[an optimally tuned hybrid (PBE-based, with a spin-orbit correction)] Ba2Sc2O5 in Pbam: calculated lowest direct band gap minus fundamental band gap from the optimally tuned hybrid = 0.15 eV
[an optimally tuned hybrid (PBE-based, with a spin-orbit correction)] ordered LiTa0.5Nb0.5O3 in R3: calculated lowest direct band gap minus fundamental band gap from the optimally tuned hybrid = 0.07 eV